Relaxed structures from a DFT study of Rh(CH2CHCH2)(CO)2 adsorbed on Si-terminated MnP-type RhSi(011) (axes b < a < c) precovered with 3.8 N(CH3)2 per nm²

They can include metastable forms and reference structures, such as a clean host or a free molecule. Learned potentials proposed many of the starting structures, and made any amorphous part.

A slab (C17H41N6O2Rh49Si48), relaxed in rev-vdW-DF2 with the first 48 atoms held:
163
Lattice="13.2151 0 0 -5.5688 11.9845 0 0 0 27.5" pbc="T T F"
Si 12.645 1.027 6
Si 5.431 1.414 6
Si 7.949 4.023 6
Si 0.735 4.41 6
Si 3.253 7.019 6
Si 9.255 7.406 6
Si -1.443 10.016 6
Si 4.559 10.403 6
Rh 10.353 0.718 6.726
Rh 1.421 2.201 6.726
Rh 5.657 3.714 6.726
Rh 9.94 5.197 6.726
Rh 0.961 6.71 6.726
Rh 5.244 8.194 6.726
Rh -3.735 9.707 6.726
Rh 0.548 11.19 6.726
Rh 3.475 0.243 6.992
Rh 7.711 1.756 6.992
Rh -1.221 3.239 6.992
Rh 3.015 4.752 6.992
Rh 7.298 6.235 6.992
Rh -1.681 7.748 6.992
Rh 2.602 9.231 6.992
Rh 6.838 10.744 6.992
Si 3.701 2.543 7.718
Si 9.702 2.93 7.718
Si -0.995 5.539 7.718
Si 5.006 5.926 7.718
Si 7.524 8.535 7.718
Si 0.31 8.922 7.718
Si 2.828 11.531 7.718
Si -4.386 11.918 7.718
Si 0.161 2.173 8.795
Si 6.162 2.559 8.795
Si 8.68 5.169 8.795
Si 1.466 5.556 8.795
Si 3.984 8.165 8.795
Si -3.23 8.552 8.795
Si -0.712 11.161 8.795
Si 5.289 11.548 8.795
Rh 6.848 0.35 9.521
Rh 11.084 1.863 9.521
Rh 2.152 3.346 9.521
Rh 6.388 4.859 9.521
Rh -2.544 6.343 9.521
Rh 1.692 7.856 9.521
Rh 5.975 9.339 9.521
Rh -3.004 10.852 9.521
Rh 4.233 1.401 9.708
Rh 8.441 2.94 9.702
Rh 3.736 5.92 9.74
Rh 8.061 7.383 9.708
Rh -0.961 8.913 9.729
Rh 3.364 10.377 9.71
Rh 7.577 11.932 9.734
Rh -0.469 4.395 9.804
Si 9.114 0.71 10.412
Si 1.95 1.084 10.472
Si 4.395 3.731 10.502
Si 10.463 4.077 10.493
Si -0.257 6.717 10.541
Si 5.766 7.068 10.476
Si 8.252 9.699 10.457
Si 1.079 10.054 10.456
Si 11.682 0.757 11.631
Si 0.924 3.446 11.595
Si 5.625 0.42 11.674
Si 6.947 3.833 11.708
Si 9.506 6.409 11.698
Si 2.255 6.804 11.718
Si 4.784 9.384 11.727
Si -2.433 9.764 11.711
Rh 3.303 0.121 12.137
Rh 7.667 1.592 12.109
Rh 7.145 6.159 12.193
Rh 2.445 9.149 12.196
Rh 6.839 10.524 12.177
Rh 2.962 4.557 12.276
Rh -1.635 7.567 12.276
Rh 0.679 1.085 12.446
Rh 4.997 2.607 12.416
Rh 9.236 4.141 12.44
Rh 4.524 7.112 12.442
Rh 8.835 8.574 12.405
Rh -0.156 10.161 12.408
Rh 4.104 11.589 12.401
Rh -1.351 3.078 12.479
Rh 0.316 5.645 12.716
Si 9.821 1.898 12.947
Si 5.179 4.909 13.318
Si 6.563 8.289 13.291
Si -4.195 10.889 13.288
Si 1.84 11.307 13.258
Si 2.874 2.072 13.432
Si -2.05 5.376 13.419
Si 0.546 8.074 13.376
Rh 0.925 3.36 14.068
C -0.902 2.517 14.387
C 1.269 5.286 14.49
H 8.605 5.015 14.652
H 2.701 9.007 14.911
H -2.101 9.819 14.854
N 1.709 11.751 14.938
H 6.547 3.041 15.043
N 5.412 4.815 15.048
N 6.522 8.443 15.028
N -3.974 10.755 15.015
H -0.387 11.645 14.961
N 10.661 5.316 15.102
N 0.694 8.413 15.083
H 4.794 9.624 15.053
H 9.346 0.118 15.171
H 8.434 7.574 15.16
C 3.23 1.809 15.304
O 11.718 2.001 15.282
H 4.333 6.594 15.331
C 9.347 4.798 15.445
O 1.732 5.856 15.421
H 7.432 11.743 15.453
H 2.807 0.837 15.582
H 4.288 1.859 15.568
H 9.369 3.703 15.623
H -1.231 7.744 15.599
C -2.818 10.136 15.626
C 1.973 8.736 15.69
C 0.453 11.789 15.655
C 8.411 0.163 15.75
C 2.445 2.974 15.783
C 6.128 3.772 15.753
H 2.988 3.917 15.826
C 7.597 7.87 15.815
C 5.495 9.157 15.76
C 4.81 5.8 15.924
H -0.645 5.467 15.983
C -4.919 11.299 15.967
H 8.29 1.198 16.13
C -0.307 8.093 16.078
H 5.905 0.779 16.164
H 2.366 7.867 16.245
H -3.102 9.245 16.217
C 1.158 2.942 16.294
C -1.672 5.217 16.252
H -2.303 10.837 16.314
H 6.955 4.198 16.352
H 8.988 5.28 16.374
H 7.28 6.973 16.378
H 4.919 8.493 16.431
H 1.871 9.575 16.398
H 5.927 9.961 16.381
H 0.398 11.008 16.439
H 0.655 2.002 16.507
H 5.466 3.239 16.463
H 1.125 0.091 16.596
H 4.033 5.352 16.572
H 5.562 6.253 16.592
H 7.982 8.595 16.552
H 2.958 11.48 16.627
H -1.683 4.189 16.661
H -0.543 8.986 16.687
H 7.932 10.522 16.662
H 0.755 3.826 16.788
H 0.064 7.316 16.769
H -2.002 5.903 17.056

A slab (C17H41N6O2Rh49Si48), relaxed in rev-vdW-DF2 with the first 48 atoms held:
163
Lattice="13.2151 0 0 -5.5688 11.9845 0 0 0 27.5" pbc="T T F"
Si 12.645 1.027 6
Si 5.431 1.414 6
Si 7.949 4.023 6
Si 0.735 4.41 6
Si 3.253 7.019 6
Si 9.255 7.406 6
Si -1.443 10.016 6
Si 4.559 10.403 6
Rh 10.353 0.718 6.726
Rh 1.421 2.201 6.726
Rh 5.657 3.714 6.726
Rh 9.94 5.197 6.726
Rh 0.961 6.71 6.726
Rh 5.244 8.194 6.726
Rh -3.735 9.707 6.726
Rh 0.548 11.19 6.726
Rh 3.475 0.243 6.992
Rh 7.711 1.756 6.992
Rh -1.221 3.239 6.992
Rh 3.015 4.752 6.992
Rh 7.298 6.235 6.992
Rh -1.681 7.748 6.992
Rh 2.602 9.231 6.992
Rh 6.838 10.744 6.992
Si 3.701 2.543 7.718
Si 9.702 2.93 7.718
Si -0.995 5.539 7.718
Si 5.006 5.926 7.718
Si 7.524 8.535 7.718
Si 0.31 8.922 7.718
Si 2.828 11.531 7.718
Si -4.386 11.918 7.718
Si 0.161 2.173 8.795
Si 6.162 2.559 8.795
Si 8.68 5.169 8.795
Si 1.466 5.556 8.795
Si 3.984 8.165 8.795
Si -3.23 8.552 8.795
Si -0.712 11.161 8.795
Si 5.289 11.548 8.795
Rh 6.848 0.35 9.521
Rh 11.084 1.863 9.521
Rh 2.152 3.346 9.521
Rh 6.388 4.859 9.521
Rh -2.544 6.343 9.521
Rh 1.692 7.856 9.521
Rh 5.975 9.339 9.521
Rh -3.004 10.852 9.521
Rh 4.231 1.397 9.716
Rh 8.438 2.935 9.696
Rh 3.734 5.922 9.732
Rh 8.06 7.385 9.703
Rh -0.965 8.91 9.722
Rh 3.364 10.377 9.701
Rh 7.581 11.934 9.743
Rh -0.466 4.398 9.809
Si 9.113 0.709 10.409
Si 1.069 10.058 10.434
Si 1.953 1.085 10.488
Si 4.4 3.732 10.492
Si 10.458 4.079 10.488
Si 5.764 7.072 10.459
Si 8.253 9.697 10.472
Si -0.276 6.717 10.552
Si 11.672 0.748 11.618
Si 0.936 3.475 11.613
Si 5.618 0.402 11.691
Si 6.955 3.822 11.689
Si 9.488 6.421 11.691
Si 2.233 6.771 11.74
Si 4.785 9.375 11.721
Si -2.46 9.78 11.724
Rh 7.664 1.571 12.099
Rh 3.279 0.148 12.195
Rh 7.144 6.157 12.164
Rh 2.438 9.137 12.15
Rh 6.836 10.523 12.191
Rh 3.004 4.543 12.274
Rh -1.664 7.574 12.281
Rh 5.022 2.595 12.392
Rh 9.227 4.131 12.431
Rh 4.513 7.105 12.416
Rh 8.82 8.585 12.435
Rh -0.185 10.138 12.382
Rh 4.102 11.575 12.389
Rh 0.659 1.115 12.458
Rh -1.374 3.068 12.469
Rh 0.277 5.621 12.722
Si 9.8 1.887 12.958
Si 1.836 11.255 13.246
Si 5.225 4.924 13.292
Si 0.536 8.049 13.347
Si 6.544 8.269 13.278
Si -4.213 10.927 13.309
Si -2.111 5.401 13.398
Si 2.919 2.171 13.468
Rh 0.876 3.337 14.085
C -0.841 2.282 14.283
H 7.336 3.577 14.712
C 0.588 5.213 14.73
H 2.967 7.771 14.749
H -0.324 11.949 14.925
N 5.607 4.755 14.993
N 0.947 8.303 15.018
N 6.447 8.274 15.019
N 1.75 11.611 14.957
O 11.844 1.615 15.117
N 10.648 5.477 15.081
H 8.002 6.869 15.14
H 4.725 9.448 15.103
H -2.03 10.63 15.085
N -4.104 10.885 15.052
H -2.368 7.558 15.182
H 3.842 11.496 15.232
C 3.382 2.18 15.344
H 10.127 3.445 15.339
H 7.042 11.14 15.296
C 6.131 0.254 15.508
H 6.212 1.356 15.475
H 4.401 2.554 15.497
C 6.792 4.101 15.513
C 2.284 8.137 15.533
H 3.918 5.853 15.591
H -0.934 8.993 15.617
H 8.704 1.081 15.685
C 2.955 11.966 15.684
H 3.275 1.183 15.787
C 2.336 3.136 15.82
O 0.579 5.716 15.799
C 7.515 7.636 15.765
C 5.419 8.941 15.788
C -2.883 10.635 15.779
C 10.408 4.324 15.931
C -2.421 6.691 15.857
H 2.668 9.107 15.898
C 7.95 11.031 15.903
H 2.632 4.165 16.011
H 7.481 4.826 15.98
C 4.816 5.39 16.025
C 0.061 8.819 16.031
H 8.298 8.348 16.08
C 1.08 2.721 16.237
H 0.857 1.66 16.313
H 6.518 3.359 16.29
H -2.922 9.659 16.303
H 2.288 7.422 16.38
H 4.84 8.222 16.395
H 0.451 9.774 16.425
H 11.301 4.068 16.535
H -1.513 6.662 16.484
H 9.926 6.82 16.528
H 5.826 9.698 16.48
H 9.583 4.54 16.634
H 5.386 6.173 16.552
H 7.844 10.165 16.576
H -2.701 11.405 16.553
H -5.178 11.92 16.551
H 0.408 11.941 16.562
H 7.126 7.148 16.677
H 2.879 11.634 16.736
H 0.426 3.397 16.789
H 4.504 4.652 16.789
H -0.023 8.112 16.88

A slab (C17H41N6O2Rh49Si48), relaxed in rev-vdW-DF2 with the first 48 atoms held:
163
Lattice="13.2151 0 0 -5.5688 11.9845 0 0 0 27.5" pbc="T T F"
Si 12.645 1.027 6
Si 5.431 1.414 6
Si 7.949 4.023 6
Si 0.735 4.41 6
Si 3.253 7.019 6
Si 9.255 7.406 6
Si -1.443 10.016 6
Si 4.559 10.403 6
Rh 10.353 0.718 6.726
Rh 1.421 2.201 6.726
Rh 5.657 3.714 6.726
Rh 9.94 5.197 6.726
Rh 0.961 6.71 6.726
Rh 5.244 8.194 6.726
Rh -3.735 9.707 6.726
Rh 0.548 11.19 6.726
Rh 3.475 0.243 6.992
Rh 7.711 1.756 6.992
Rh -1.221 3.239 6.992
Rh 3.015 4.752 6.992
Rh 7.298 6.235 6.992
Rh -1.681 7.748 6.992
Rh 2.602 9.231 6.992
Rh 6.838 10.744 6.992
Si 3.701 2.543 7.718
Si 9.702 2.93 7.718
Si -0.995 5.539 7.718
Si 5.006 5.926 7.718
Si 7.524 8.535 7.718
Si 0.31 8.922 7.718
Si 2.828 11.531 7.718
Si -4.386 11.918 7.718
Si 0.161 2.173 8.795
Si 6.162 2.559 8.795
Si 8.68 5.169 8.795
Si 1.466 5.556 8.795
Si 3.984 8.165 8.795
Si -3.23 8.552 8.795
Si -0.712 11.161 8.795
Si 5.289 11.548 8.795
Rh 6.848 0.35 9.521
Rh 11.084 1.863 9.521
Rh 2.152 3.346 9.521
Rh 6.388 4.859 9.521
Rh -2.544 6.343 9.521
Rh 1.692 7.856 9.521
Rh 5.975 9.339 9.521
Rh -3.004 10.852 9.521
Rh 4.233 1.401 9.709
Rh 8.441 2.94 9.702
Rh 3.736 5.92 9.74
Rh 8.061 7.383 9.709
Rh -0.961 8.914 9.728
Rh 3.364 10.378 9.711
Rh 7.577 11.933 9.734
Rh -0.47 4.395 9.805
Si 9.114 0.711 10.412
Si 1.95 1.085 10.472
Si 4.394 3.731 10.502
Si 10.463 4.077 10.494
Si -0.257 6.718 10.539
Si 5.766 7.068 10.477
Si 8.252 9.699 10.457
Si 1.079 10.054 10.457
Si 11.682 0.761 11.632
Si 0.924 3.447 11.595
Si 5.625 0.422 11.674
Si 6.947 3.835 11.708
Si 9.504 6.41 11.698
Si 2.255 6.806 11.717
Si 4.783 9.387 11.726
Si -2.434 9.766 11.712
Rh 3.302 0.122 12.138
Rh 7.667 1.593 12.11
Rh 7.144 6.161 12.195
Rh 2.444 9.15 12.198
Rh 6.839 10.527 12.176
Rh 2.962 4.56 12.274
Rh -1.637 7.568 12.272
Rh 0.679 1.089 12.447
Rh 4.996 2.609 12.417
Rh 9.236 4.143 12.441
Rh 4.524 7.115 12.442
Rh 8.835 8.576 12.406
Rh -0.157 10.162 12.408
Rh 4.104 11.591 12.401
Rh -1.351 3.08 12.484
Rh 0.315 5.647 12.711
Si 9.821 1.899 12.951
Si 5.179 4.91 13.318
Si 6.56 8.293 13.29
Si -4.196 10.892 13.288
Si 1.839 11.307 13.258
Si 2.876 2.071 13.436
Si -2.049 5.379 13.418
Si 0.541 8.075 13.376
Rh 0.931 3.365 14.068
C -0.893 2.516 14.389
C 1.281 5.294 14.477
H 8.601 5.078 14.659
H 2.677 9.018 14.933
H -2.11 9.836 14.873
N 1.712 11.749 14.938
H 6.549 3.044 15.04
N 5.414 4.818 15.048
N 6.513 8.462 15.025
H 4.757 9.599 15.035
N -3.986 10.767 15.017
H -0.385 11.681 14.958
N 10.664 5.331 15.102
N 0.672 8.414 15.084
H 9.356 0.077 15.17
H 8.45 7.653 15.172
C 3.231 1.817 15.309
O 11.732 1.995 15.284
H 4.341 6.6 15.334
C 9.34 4.842 15.447
O 1.75 5.868 15.403
H 7.411 11.749 15.43
H 2.803 0.85 15.598
H 4.29 1.861 15.574
H 9.339 3.745 15.62
H -1.256 7.735 15.582
C -2.83 10.159 15.638
C 8.422 0.145 15.748
C 1.943 8.741 15.704
C 5.473 9.165 15.748
C 0.457 11.808 15.654
C 2.454 2.99 15.781
C 6.133 3.775 15.751
H 3.002 3.931 15.812
C 7.594 7.91 15.819
C 4.823 5.808 15.926
H -0.636 5.441 15.974
C -4.938 11.321 15.955
H 8.322 1.185 16.12
C -0.335 8.085 16.069
H 5.926 0.799 16.164
C -1.665 5.202 16.246
H -3.113 9.274 16.239
C 1.169 2.97 16.299
H 6.961 4.202 16.346
H 2.335 7.873 16.261
H 5.888 9.993 16.35
H -2.318 10.868 16.319
H 8.996 5.325 16.381
H 7.298 6.992 16.36
H 4.917 8.501 16.436
H 1.829 9.577 16.414
H 0.386 11.026 16.435
H 0.662 2.034 16.523
H 5.473 3.244 16.465
H 1.096 0.13 16.57
H -1.689 4.168 16.639
H 4.051 5.364 16.582
H 5.583 6.262 16.584
H 7.942 8.634 16.574
H 2.955 11.466 16.629
H -0.578 8.974 16.681
H 7.916 10.556 16.663
H 0.776 3.861 16.787
H 0.034 7.305 16.759
H -1.981 5.88 17.061

A slab (C17H41N6O2Rh49Si48), relaxed in rev-vdW-DF2 with the first 48 atoms held:
163
Lattice="13.2151 0 0 -5.5688 11.9845 0 0 0 27.5" pbc="T T F"
Si 12.645 1.027 6
Si 5.431 1.414 6
Si 7.949 4.023 6
Si 0.735 4.41 6
Si 3.253 7.019 6
Si 9.255 7.406 6
Si -1.443 10.016 6
Si 4.559 10.403 6
Rh 10.353 0.718 6.726
Rh 1.421 2.201 6.726
Rh 5.657 3.714 6.726
Rh 9.94 5.197 6.726
Rh 0.961 6.71 6.726
Rh 5.244 8.194 6.726
Rh -3.735 9.707 6.726
Rh 0.548 11.19 6.726
Rh 3.475 0.243 6.992
Rh 7.711 1.756 6.992
Rh -1.221 3.239 6.992
Rh 3.015 4.752 6.992
Rh 7.298 6.235 6.992
Rh -1.681 7.748 6.992
Rh 2.602 9.231 6.992
Rh 6.838 10.744 6.992
Si 3.701 2.543 7.718
Si 9.702 2.93 7.718
Si -0.995 5.539 7.718
Si 5.006 5.926 7.718
Si 7.524 8.535 7.718
Si 0.31 8.922 7.718
Si 2.828 11.531 7.718
Si -4.386 11.918 7.718
Si 0.161 2.173 8.795
Si 6.162 2.559 8.795
Si 8.68 5.169 8.795
Si 1.466 5.556 8.795
Si 3.984 8.165 8.795
Si -3.23 8.552 8.795
Si -0.712 11.161 8.795
Si 5.289 11.548 8.795
Rh 6.848 0.35 9.521
Rh 11.084 1.863 9.521
Rh 2.152 3.346 9.521
Rh 6.388 4.859 9.521
Rh -2.544 6.343 9.521
Rh 1.692 7.856 9.521
Rh 5.975 9.339 9.521
Rh -3.004 10.852 9.521
Rh 4.236 1.391 9.714
Rh 8.438 2.932 9.715
Rh -0.462 4.391 9.729
Rh 3.738 5.93 9.708
Rh 8.054 7.386 9.71
Rh -0.959 8.925 9.723
Rh 3.362 10.377 9.711
Rh 7.564 11.916 9.71
Si 9.114 0.707 10.451
Si 1.945 1.075 10.478
Si 4.419 3.718 10.46
Si 10.451 4.073 10.473
Si -0.263 6.719 10.474
Si 5.76 7.073 10.473
Si 8.245 9.704 10.471
Si 1.076 10.059 10.465
Si 5.644 0.416 11.715
Si 11.694 0.77 11.673
Si 0.969 3.411 11.721
Si 6.958 3.826 11.721
Si 9.429 6.452 11.666
Si 2.257 6.812 11.72
Si 4.78 9.403 11.719
Si -2.449 9.81 11.723
Rh 3.307 0.169 12.212
Rh 7.699 1.592 12.176
Rh -1.386 3.138 12.239
Rh 3.023 4.575 12.183
Rh 7.122 6.17 12.205
Rh -1.67 7.573 12.224
Rh 2.436 9.154 12.206
Rh 6.838 10.55 12.194
Rh 0.702 1.135 12.438
Rh 4.998 2.603 12.404
Rh 0.321 5.607 12.439
Rh 4.511 7.128 12.426
Rh 8.819 8.61 12.435
Rh -0.169 10.135 12.42
Rh 4.111 11.598 12.443
Rh 9.234 4.165 12.495
Si 9.902 1.922 13.023
Si -1.964 5.346 12.995
Si 2.729 2.321 13.284
Si 5.202 4.927 13.274
Si 0.533 7.965 13.3
Si 6.534 8.299 13.295
Si -4.199 10.927 13.307
Si 1.84 11.276 13.291
H 0.684 3.518 14.86
H -2.289 9.559 14.93
H 4.639 9.729 14.872
H -0.445 11.349 14.948
N 2.539 2.549 15.002
H 7.119 3.622 14.97
N 5.364 4.781 15.005
N 0.675 7.87 15.036
H 2.673 8.515 15.017
N 6.303 8.453 15.019
N -3.985 10.801 15.035
N 1.643 11.573 14.995
H 9.228 0.113 15.293
H 4.489 1.858 15.338
H 3.509 5.7 15.321
H -1.273 7.134 15.343
H -0.033 0.119 15.389
H 7.981 7.248 15.412
H -1.566 3.448 15.54
H 9.537 4.731 15.535
C 1.414 3.213 15.624
C 5.367 9.385 15.621
C 6.526 4.229 15.672
C 1.907 8.186 15.734
C -2.913 10.069 15.68
C 0.375 11.419 15.679
C 4.464 5.545 15.849
C 3.588 2.131 15.908
C -0.361 7.36 15.913
C 7.285 7.919 15.942
C -4.801 11.585 15.942
C 2.727 11.973 15.867
H 5.875 10.275 16.035
H 7.182 5.016 16.087
H 4.87 6.54 16.108
H 1.739 4.121 16.17
H 5.759 0.305 16.335
H 0.898 2.553 16.349
H 2.288 7.298 16.273
H 0.35 10.513 16.316
H -2.269 10.748 16.271
H 8.071 0.949 16.372
C -1.851 4.002 16.436
C 10.191 4.787 16.416
H -0.031 6.436 16.427
H 7.877 8.723 16.416
H 4.813 8.901 16.45
H -3.306 9.302 16.375
H 1.37 0.36 16.473
H 3.288 1.256 16.518
H 6.218 3.576 16.513
H 1.755 8.985 16.485
H 3.858 2.944 16.605
H -0.615 8.105 16.693
H 7.941 10.945 16.711
H 2.915 11.213 16.652
H 4.259 5.003 16.791
H 6.794 7.347 16.754
H -1.037 4.247 17.128
C 9.702 5.357 17.609
H 8.724 5.838 17.62
O 11.042 0.359 17.853
C 10.604 1.427 17.86
Rh 9.936 3.181 17.881
H 10.4 5.682 18.388
C 8.541 2.917 19.114
O 7.659 2.751 19.84

A slab (C17H41N6O2Rh49Si48), relaxed in rev-vdW-DF2 with the first 48 atoms held:
163
Lattice="13.2151 0 0 -5.5688 11.9845 0 0 0 30" pbc="T T F"
Si 12.645 1.027 6
Si 5.431 1.414 6
Si 7.949 4.023 6
Si 0.735 4.41 6
Si 3.253 7.019 6
Si 9.255 7.406 6
Si -1.443 10.016 6
Si 4.559 10.403 6
Rh 10.353 0.718 6.726
Rh 1.421 2.201 6.726
Rh 5.657 3.714 6.726
Rh 9.94 5.197 6.726
Rh 0.961 6.71 6.726
Rh 5.244 8.194 6.726
Rh -3.735 9.707 6.726
Rh 0.548 11.19 6.726
Rh 3.475 0.243 6.992
Rh 7.711 1.756 6.992
Rh -1.221 3.239 6.992
Rh 3.015 4.752 6.992
Rh 7.298 6.235 6.992
Rh -1.681 7.748 6.992
Rh 2.602 9.231 6.992
Rh 6.838 10.744 6.992
Si 3.701 2.543 7.718
Si 9.702 2.93 7.718
Si -0.995 5.539 7.718
Si 5.006 5.926 7.718
Si 7.524 8.535 7.718
Si 0.31 8.922 7.718
Si 2.828 11.531 7.718
Si -4.386 11.918 7.718
Si 0.161 2.173 8.795
Si 6.162 2.559 8.795
Si 8.68 5.169 8.795
Si 1.466 5.556 8.795
Si 3.984 8.165 8.795
Si -3.23 8.552 8.795
Si -0.712 11.161 8.795
Si 5.289 11.548 8.795
Rh 6.848 0.35 9.521
Rh 11.084 1.863 9.521
Rh 2.152 3.346 9.521
Rh 6.388 4.859 9.521
Rh -2.544 6.343 9.521
Rh 1.692 7.856 9.521
Rh 5.975 9.339 9.521
Rh -3.004 10.852 9.521
Rh 4.229 1.391 9.72
Rh 8.431 2.93 9.721
Rh -0.456 4.391 9.713
Rh 3.738 5.928 9.716
Rh 8.058 7.381 9.719
Rh -0.958 8.912 9.719
Rh 3.366 10.385 9.711
Rh 7.563 11.925 9.707
Si 8.248 9.701 10.441
Si 1.065 10.064 10.45
Si 9.124 0.725 10.479
Si 1.932 1.095 10.483
Si 4.407 3.722 10.465
Si 10.471 4.071 10.458
Si -0.277 6.696 10.489
Si 5.765 7.059 10.481
Si 5.613 0.438 11.675
Si 11.648 0.832 11.712
Si 0.951 3.422 11.721
Si 6.94 3.805 11.711
Si 9.476 6.409 11.716
Si 2.261 6.778 11.721
Si 4.784 9.4 11.71
Si -2.386 9.768 11.68
Rh 3.291 0.161 12.221
Rh 7.715 1.562 12.228
Rh -1.394 3.175 12.205
Rh 3.01 4.56 12.217
Rh 7.132 6.16 12.215
Rh -1.674 7.556 12.219
Rh 2.455 9.135 12.172
Rh 6.835 10.576 12.157
Rh 4.989 2.612 12.41
Rh 9.207 4.128 12.396
Rh 8.821 8.603 12.421
Rh -0.155 10.121 12.442
Rh 4.143 11.596 12.435
Rh 0.687 1.151 12.451
Rh 0.291 5.61 12.473
Rh 4.53 7.12 12.455
Si -4.185 10.924 13.028
Si 1.854 11.298 13.027
Si 9.926 1.968 13.295
Si 2.727 2.331 13.296
Si 5.191 4.908 13.325
Si -2.014 5.278 13.32
Si 0.524 7.918 13.293
Si 6.54 8.304 13.272
H 5.903 2.616 14.833
H 8.781 5.054 14.799
H 2.408 6.553 14.95
H 4.404 9.253 14.913
N 10.137 1.806 15.019
N 2.527 2.39 15.029
H -1.109 2.545 14.961
H 2.01 4.42 15.007
N 5.508 4.68 15.024
N -2.376 5.471 15.015
N 0.912 8.029 14.994
N 6.443 8.735 14.965
H 2.953 0.35 15.311
H 8.485 8.332 15.275
H -0.418 9.642 15.259
H 8.197 1.07 15.376
H -0.409 6.006 15.501
H 5.195 6.699 15.508
C 5.856 3.399 15.609
C 9.529 5.233 15.591
C 5.29 9.391 15.552
C 11.41 2.065 15.668
C 2.119 3.594 15.724
C 1.948 7.262 15.654
C 7.653 8.878 15.747
H 5.46 10.481 15.665
C 0.397 9.124 15.791
H 7.962 9.943 15.842
C 2.649 1.233 15.893
C 9.137 1.254 15.914
H 11.874 1.123 16.025
C 5.442 5.75 15.999
C -1.373 5.83 15.995
H 2.744 7.925 16.039
H 1.184 9.875 16.018
H 6.847 3.45 16.102
H 1.146 3.447 16.236
H 9.201 6.113 16.178
H 9.534 4.356 16.267
H 9.474 0.299 16.364
H 1.691 1.008 16.404
H 5.116 3.088 16.373
H 11.279 2.728 16.545
H 2.863 3.892 16.491
H 6.41 5.874 16.523
H 1.545 6.692 16.516
H -1.657 6.753 16.539
H 5.073 8.976 16.556
H 3.415 1.407 16.674
H 8.925 1.955 16.744
H -1.243 5.024 16.745
H 4.67 5.536 16.766
H 7.502 8.475 16.767
H -0.002 8.748 16.753
O 6.313 0.352 18.035
H -2.982 11.316 18.676
C 5.663 0.37 18.988
H 2.385 1.042 19.345
C 2.672 0.002 19.532
Rh 4.593 0.371 20.533
C -2.952 11.462 20.84
H -2.964 10.376 20.977
C 5.961 0.724 21.77
C 2.916 0.305 21.945
H 2.644 1.365 21.921
O 6.803 0.93 22.53
H -2.556 11.849 22.936
